[HSE06 hybrid DFT] magnesium- and zirconium-codoped wurtzite GaN, with 4.17% and 4.17% of cation sites occupied, respectively, fully relaxed, single Ga44Mg2Zr2N48 SQS (remark: not checked against measurements): static permittivity perpendicular to c (at fixed strain) = 9.52, static permittivity along c (at fixed strain) = 10.87